With PBEsol+D3(BJ), we obtain for the AlAu (100) surface [I4/mcm, no. 140] (13.1 Å thick film) a work function Φ of 4.11 eV.
With HSE06, we obtain for Cd substituting for Hg in Cu2HgSnSTe3 [Cm] (1 in 4) a D(E) averaged from about 0.4 eV below to about 0.4 eV above EF of 0.021 states/eV per atom.
With MVS, we obtain for TiNi2CuAl2 [Amm2] a D(E) averaged from about 0.2 eV below to about 0.2 eV above EF of 0.675 states/eV per atom.
Calculations on a neutral missing Se atom (next to 6 Pb) in CdPb2Se3 [P-3m1, no. 164] (24-atom simulation cell, with respect to the elemental phases) with r²SCAN yield a formation enthalpy of 2.46 eV.